formula; system; theory; remark; result
low-density amorphous structure of InGaZnO4 at 4.75 grams per cubic centimetre; "In atom (bonded to 4 O; 3.60 Å from the defect) at an O vacancy (charge 0; the missing O was bonded to 1 In, 1 Ga and 2 Zn; nearest metals Zn at 2.1 Å, Ga at 2.2 Å, In at 2.3 Å, Zn at 2.4 Å and Zn at 3.0 Å)"; HSE06 on r2SCAN geometries; "such values missed their lab check, which had only other elements; a learned potential made the glass"; ¹¹⁵In NQCC (C_Q) -341 MHz
amorphous In-Ga-Zn oxide (In:Ga:Zn = 10:1:1); In atom (bonded to 5 O at 2.04 to 2.38 Å), defect-free, quenched sample 4; HSE06 on r2SCAN geometries; "such values missed their lab check, which had only other elements; a learned potential made the glass"; ¹¹⁵In NQCC (C_Q) -329 MHz
non-crystalline In2O3; In atom (bonded to 6 O at 2.15 to 2.42 Å), defect-free quenched configuration #4; r²SCAN; "such values missed their lab check, which had only other elements; a learned potential made the glass"; "¹¹⁵In NQCC (C_Q) 123 MHz; EFG asymmetry parameter η 0.70"
non-crystalline In–Ga–Zn oxide with [In]:[Ga]:[Zn] = 5:1:3; "In atom (bonded to 6 O; to 5 O without the defect; 3.57 Å from the defect) at interstitial H (charge -1; as H on metal; nearest metals Zn at 1.7 Å, In at 1.7 Å, Zn at 2.5 Å, In at 3.1 Å and In at 3.3 Å)"; HSE06 on r2SCAN geometries; "such values missed their lab check, which had only other elements; a learned potential made the glass; usually not the lowest form at this charge"; ¹¹⁵In NQCC (C_Q) -273 MHz
amorphous oxide of In and Zn in the atomic ratio 5:1; "In atom (bonded to 7 O; to 6 O without the defect; 3.93 Å from the defect) at an O vacancy holding two H (charge 0; as two H on metals; the missing O was bonded to 3 In; nearest metals In at 2.0 Å, In at 2.1 Å, In at 2.3 Å, In at 2.8 Å and In at 3.3 Å)"; LAK on r2SCAN geometries; "such values missed their lab check, which had only other elements; a learned potential made the glass"; ¹¹⁵In NQCC (C_Q) 93 MHz
non-crystalline In–Ga–Zn oxide with [In]:[Ga]:[Zn] = 3:1:1; "In atom (bonded to 6 O; 3.08 Å from the defect) at interstitial H (charge +1; as a hydroxyl; nearest metals Zn at 2.4 Å, In at 2.6 Å, Ga at 2.7 Å, In at 3.1 Å and In at 3.1 Å)"; LAK on r2SCAN geometries; "such values missed their lab check, which had only other elements; a learned potential made the glass"; ¹¹⁵In NQCC (C_Q) 269 MHz
non-crystalline In–Ga–Zn oxide with [In]:[Ga]:[Zn] = 4:2:3; In atom (bonded to 5 O at 2.08 to 2.21 Å), defect-free quenched configuration #2; HSE06 on r2SCAN geometries; "such values missed their lab check, which had only other elements; a learned potential made the glass"; ¹¹⁵In NQCC (C_Q) 310 MHz
non-crystalline In–Ga–Zn oxide with [In]:[Ga]:[Zn] = 1:2:1; In atom (bonded to 6 O at 2.06 to 2.50 Å), defect-free quenched configuration #4; r2SCAN with semicore states; "such values missed their lab check, which had only other elements; a learned potential made the glass"; ¹¹⁵In NQCC (C_Q) 246 MHz